Simulation summary

DD-PBE0 on HSE06 geometries run on hexagonal La₂O₃, point defect Zr_La, charge 0, spin 1/2, about Cs symmetry, nucleus: La with 7 O at 2.34 to 2.77 Å, 6.4 Å from the atom with the most spin, mean of 2 alike (remark: hardly checked against measurements for such a metal; this charge is never the stable one; the isotropic part lacks core polarization) finished: isotropic part of the ¹³⁹La hyperfine tensor = 12.4 MHz, anisotropic ¹³⁹La hyperfine coupling constant b (A∥ = a + 2b) = -0.23 MHz